{"compound": "VTiCa2O6", "space_group": "P4/mmm", "system": "at 6 GPa", "method": "LDA", "remark": "doubtful", "largest local spin magnetic moment μ_spin [Bohr magnetons]": 0.000}